Computed values

According to r²SCAN, an added Mo atom in a-Ru<sub>70</sub>Ta<sub>30</sub> (seeded in the largest open-volume sites and relaxed, site-averaged) (remark: a learned potential made the glass) has a Bader charge of Mo (at rest) of 0.45 e, a Bader volume of Mo (at rest) of 14.0 Å³, a magnetic moment of Mo (at rest) of 0.0 μB and a distance from Mo to its nearest atom (at rest) of 2.44 Å.

At the r²SCAN level, F on S's site in 2H-MoS2 (P63/mmc) (2H polytype, at the measured lattice, charge -1) shows a Bader charge of Mo (mean over 2 atoms 2.2 Å from the defect's centre) of 1.32 e, a Bader charge of S (mean over 2 atoms 2.8 Å from the defect's centre) of -0.62 e, a Bader charge of Mo (one atom 2.9 Å from the defect's centre) of 1.17 e, a Bader charge of S (one atom 3.1 Å from the defect's centre) of -0.69 e, a Bader charge of S (mean over 2 atoms 3.2 Å from the defect's centre) of -0.66 e and a Bader charge of S (mean over 4 atoms 3.5 Å from the defect's centre) of -0.65 e.

According to r²SCAN on r²SCAN+rVV10 geometries, a Mo atom (in Cl2MoO; bonded to O and 2 Cl, and to 2 Co of the surface) of the adsorbed product of the step MoO2Cl2 → MoOCl2* + O* on bare Co(0001) (coverage 1.19 per nm²) (remark: the product may have lower forms) has a Bader charge of Mo (ground state) of 1.50 e, a Bader charge of Mo (with the core hole, counting its charge) of 1.08 e, a local spin moment of Mo (ground state) of -0.50 μB, a local spin moment of Mo (with the core hole) of -0.75 μB and an adsorbate's gain of Bader electrons with the core hole (which overstates the charge transfer) of 1.25.

At the r²SCAN level, an added Mo atom in a-GeO<sub>2</sub> (total charge 0, sample mean over the set of cells) (remark: a learned potential made the glass; an electronic state is unsure; a saddle is unconfirmed; charge or spin leaves the guest in some cells) shows a Bader charge of Mo (at the transition state of migration) of 1.97 e, a net spin moment (at the transition state of migration) of 1 μB, a distance from Mo to its nearest atom (at the transition state of migration) of 1.69 Å and a strain energy of the glass (at the transition state of migration) of 14.07 eV.